| compound | symmetry | system | functional | remark | result |
|---|---|---|---|---|---|
| TaTiO4 | I41md | - | PET-OMat-S (machine-learned potential) | - | volume 11 Å³/atom |
| GaLaBaO4 | I4mm | (1 0 0)-oriented surface, 9.9 Å thick layer | PBE | - | surface energy 0.8 J/m2 |
| InGaAl2N4 | P-42m | - | r2SCAN | - | lattice constant a 4.558 Å; lattice constant c 4.554 Å |
| Ga3AlIn2N6 | P31m | - | PBEsol | - | lattice constant a 5.692 Å; lattice constant c 5.333 Å; density 6.101 g/cm³; mean distance to the nearest neighbour 1.950 Å; shortest distance between two atoms 1.860 Å |
| Y3SiF5 | P-62m | neutral V_F (3-fold site), 27-atom host supercell | LDA | - | computed gap between filled and empty levels 0.000 eV |
| Sn2MgO3 | P21/m | (0 1 0)-oriented surface, 8.0 Å thick layer | PBEsol | - | electron affinity 3.2 eV |
| CdPbSTe | R3m | - | LDA | - | computed band gap 0.1 eV |
| SiGe2N4 | P21/m | (010) surface, 6.0 Å film | WC | - | ionization energy 6.1 eV |
| CuZnSe2 | R3m | - | PW91 | doubtful: it includes the strain energy of another functional's geometry | energy of formation -0.4 eV/atom |
| ScGeSbTe4 | - | 2D sheet | PBEsol | doubtful | ionization energy 4.8 eV |
| NbTaP4 | Cm | (0 1 0)-oriented surface, 9.9 Å thick layer | PBE | - | mean distance to the nearest neighbour 2.419 Å; distance between the film's outermost nuclei 8.343 Å; shortest distance between two atoms 2.189 Å |
| Li2La2Si2Ge | Cmc21 | - | LDA | - | computed band gap 0.0 eV |
| AlGaP2 | P3m1 | (11-20)-oriented surface, 5.8 Å thick layer | PBE | - | ionization energy 5.7 eV |
| LiNaAsPN4 | I-4 | S_N, 1 out of 16 | r2SCAN | doubtful | net spin moment of the cell 1 μB |
| anti-ThCr2Si2-type BiCe2O2 | - | (1 0 1)-oriented surface, 7.7 Å thick layer | MACE-MPA-0 (machine-learned potential) | - | surface energy 0.7 J/m2 |
| Al3Ni2Co | P-3m1 | - | PBE | - | density of states within about 0.2 eV of the Fermi level 0.644 states/eV per atom |
| Mg3Al4 | C2/m | - | LDA | - | lattice constant a 9.780 Å; lattice constant b 2.944 Å; lattice constant c 8.839 Å; density 2.369 g/cm³; mean distance to the nearest neighbour 2.904 Å; β of the conventional cell 95.16 ° |
| Ni2Co2WSi7 | R3m | Ga_Si (next to 1 Co, 3 Ni, 3 Si and 3 W), Ga doping level: 4.76% | PBEsol | - | density of states within about 0.4 eV of the Fermi level 0.311 states/eV per atom |
| Mo3WO12 | Cm | 2D sheet, 2L | HSE06@PBE | - | computed band gap 2.8 eV |
| CdSn5O6 | Pmm2 | sheet, 2 layers | r2SCAN | doubtful | electron affinity 3.2 eV |
| ZnCdSSe | P3m1 | - | PET-OMat-S (machine-learned potential) | - | volume 25 Å³/atom |
| In2CS | R3m | - | PBE | - | bulk modulus 63 GPa |
| Sr2ZnTeO6 | Fm-3m | - | PBE | - | volume 14 Å³/atom |
| ZrHfS6 | - | 2D sheet | vdW-DF2 | - | electron affinity 5.0 eV |
| Pd4Y3 | R-3 | - | r2SCAN | - | lattice constant a 13.20 Å; lattice constant c 5.726 Å |
| GaAl5N3P3 | Cm | Ge substituting for Al (site 1 of 5), 1 in 15 | SCAN | doubtful: it includes the strain energy of another functional's geometry | substitution energy 3.5 eV |
| orthorhombic MgGeN2 | Pna21 | (010) surface, 6.6 Å film | PET-OMat-S (machine-learned potential) | - | surface energy 1.6 J/m2 |
| MoSe2 | P21/m | sheet, 4 layers | r2SCAN+D3(BJ) | - | cleavage energy 0.4 J/m2 |
| Si3GeO8 | C2 | - | MACE-MPA-0 (machine-learned potential) | - | volume 16 Å³/atom |
| BiNaO2 | C2/c | - | PBE | - | shortest distance between two atoms 2.137 Å |
| TiSb2 | I4/mcm | - | PBEsol | - | energy of formation -0.5 eV/atom |
| Rh2As | Fm-3m | Sb substituting for As, 12.5% Sb | PBEsol | - | density of states within about 0.4 eV of the Fermi level 0.401 states/eV per atom |